Calculated properties

| formula | space group | functional | real part of the relative permittivity at 633 nm | imaginary part of the relative permittivity at 633 nm |
|---|---|---|---|---|
| La2Pt3ZnSi4 | P-4m2 | r²SCAN | 3.5 | 12 |
| LaYIn6 | P-6m2 | r²SCAN | -20 | 29 |
| YTaIr | Imma | r²SCAN | 1.4 | 23 |
| Sc4Pb2N | I4/mmm | r²SCAN | 3.9 | 21 |
| TaNbSe4 | C2/m | r2SCAN+rVV10 | -0.14 | 4.8 |
| Sr2Pt3ZnAl4 | P-4m2 | r²SCAN | -11 | 15 |
| Sm3Ru | Pnma | r²SCAN | 2.3 | 23 |
| Ca2LaIr9 | R-3m | r²SCAN | -11 | 33 |
| Pd3PtBi4 | Cm | r²SCAN | -8.6 | 28 |
| LaCu2Al10 | Fmmm | r²SCAN | -24 | 29 |
| SrPd3In2 | P63/mmc | r²SCAN | -4.0 | 6.5 |
| La2Rh3In | R-3m | r²SCAN | -0.98 | 24 |
| MnNi2 | I41/amd | r²SCAN | -1.7 | 23 |
| HfRhPt6 | P4/mmm | r²SCAN | 3.6 | 31 |
| SrPdAs | P63/mmc | r²SCAN | 3.2 | 11 |
| Y2CoGa | Amm2 | r²SCAN | -5.0 | 19 |